First-principles data

crystal & symmetry & case & method & mean electron mass [m_e] \\
\hline
diyttrium triselenide & P$\bar{3}$m1, no. 164 & +2.25% [1$\bar{1}$00]/[0001] shear strain & HISS & 0.37 \\